First-principles data

With DFT (PBEsol), we obtain for Heusler Co2FeIn [Fm-3m, no. 225] an incompressibility of 185 GPa.